Simulation summary

[r²SCAN] Li3Lu(BO3)2 (P-3, No. 147) (remark: without LO-TO splitting): highest zone-center phonon frequency = 1241 cm-1
[r²SCAN] BaAlBS4 (I222): volume = 23.6 Å³/atom